{"compound": "In-Zn-O in the amorphous phase (In:Zn at. ratio 1:2)", "system": "O atom (neighbours Zn at 1.95 Å (which has 4 O), Zn at 2.00 Å (4 O), In at 2.10 Å (5 O), Zn at 2.45 Å (3 O); 3.34 Å from the defect) at an O vacancy (charge 0; the missing O was bonded to 1 In and 2 Zn; nearest metals Zn at 1.6 Å, Zn at 1.6 Å, In at 1.9 Å, Zn at 3.3 Å and Zn at 3.4 Å)", "method": "LAK ΔSCF on r²SCAN geometries", "remark": "not checked against measurements; a learned potential made the glass", "O 1s core-level binding energy shift relative to the O average in the defect-free film [eV]": 0.15}
{"compound": "amorphous ZrO2/amorphous Al2O3 heterostructure", "system": "O atom (bonded to 3 Zr at 2.12 to 2.25 Å; 2.8 Å from the defect's centre; 4.2 Å into the amorphous ZrO2 from the interface) at an O vacancy (charge 0; 5.5 Å into the amorphous ZrO2 from the interface) in a stack", "method": "r²SCAN ΔSCF on HSE06 geometries", "remark": "atoms' shifts narrowly missed their lab check; one small model of the interface", "O 1s core-level shift relative to the same atom in the defect-free structure [eV]": -0.32}
{"compound": "amorphous Ga-Zn oxide (Ga:Zn = 1:1)", "system": "O atom (neighbours Ga at 1.84 Å (which has 3 O), Ga at 1.87 Å (4 O), Zn at 2.09 Å (4 O); 2.07 Å from the defect) at an O vacancy holding one H (charge +1; as H on metal; the missing O was bonded to 2 Ga and 1 Zn; nearest metals Ga at 1.5 Å, Ga at 2.1 Å, Zn at 2.3 Å, Ga at 3.3 Å and Ga at 3.4 Å)", "method": "LAK ΔSCF on r²SCAN geometries", "remark": "not checked against measurements; a learned potential made the glass; without the cell's charged background, about 0.2 eV higher per unit of positive charge", "O 1s core-level binding energy shift relative to the O average in the defect-free film [eV]": 0.08}
{"compound": "amorphous indium gallium zinc oxide with an atomic ratio of In:Ga:Zn = 3:2:1", "system": "O atom (of a hydroxyl; neighbours Zn at 2.01 Å (which has 5 O), Zn at 2.09 Å (6 O), Zn at 2.40 Å (6 O); H at 0.965 Å; 0.97 Å from the defect) at interstitial H (charge -1; as a hydroxyl; nearest metals Zn at 2.4 Å, Zn at 2.6 Å, Ga at 2.7 Å, In at 2.7 Å and In at 3.0 Å)", "method": "r²SCAN ΔSCF", "remark": "a learned potential made the glass; metals trap two of the electrons, and in HSE06 such forms are almost never as stable as charge +1; includes a lasting rearrangement of the glass; without the cell's charged background, about 0.2 eV higher per unit of positive charge", "O 1s core-level binding energy shift relative to the O average in the defect-free film [eV]": 0.64}